crystal, symmetry, theory, polycrystalline P-wave velocity [km s⁻¹], isotropic aggregate V_S [km s⁻¹], θ_D from the mean sound velocity [K]
CaLaAuCd, "F4̄3m, no. 216", PET-OMAD-S (machine-learned potential), 3.302, 1.681, 189.2